compound  symmetry  case  theory  calculated band gap [eV]  experimental value
Li2O  Fm-3m  +3.6% biaxial strain in the (110) plane  WC  4.50  unstrained Li2O (Fm-3m): band gap = 8.0 eV (single crystal)